r2SCAN run on Cu2PdGeO5 [Pmma, no. 51] finished: formation energy = -1.0 eV/atom
r2SCAN+rVV10 run on BPTeSe3 [R3m, no. 160] finished: formation energy = 0.0 eV/atom
r2SCAN+rVV10 run on Ru3Se5F2 [Pca2_1, no. 29] finished: formation energy = -0.8 eV/atom
r2SCAN+rVV10 run on CuAl [P-3m1], no spin finished: formation energy = -0.2 eV/atom [expt.: CuAl (C2/m): formation enthalpy -9.8 kcal/mol, or -0.212 eV/atom (298 K)]
r2SCAN run on FeAlTeO6 [P-42_1m, no. 113] finished: formation energy = -1.9 eV/atom
r2SCAN+U run on AlV2O4 [I41/amd] finished: formation energy = -2.8 eV/atom
r2SCAN run on Hf3Fe3Ga2Ge [P-62m, no. 189] finished: formation energy = -0.4 eV/atom
r2SCAN+rVV10 run on MgMnTa2Se6 [P1] finished: formation energy = -1.0 eV/atom
HSE06 run on BiTa3O9 [P2_1/m, no. 11] finished: formation energy = -2.6 eV/atom
r2SCAN run on Y9Sb7O24 [R3, no. 146] finished: formation energy = -2.7 eV/atom
r2SCAN run on TlScTe2 [R-3m, no. 166] finished: formation energy = -1.1 eV/atom
r2SCAN+U run on BaFe2TiO6 [R3m, no. 160] finished: formation energy = -2.5 eV/atom
r2SCAN+rVV10 run on Hf2CO2 [P-3m1] finished: formation energy = -2.6 eV/atom
r2SCAN run on CaIr2O5 [Pbam, no. 55] finished: formation energy = -1.5 eV/atom
r2SCAN run on MnGa2Al [P-1, no. 2] finished: formation energy = -0.1 eV/atom
r2SCAN+rVV10 run on YAgTa2Te6 [P-1, no. 2] finished: formation energy = -0.6 eV/atom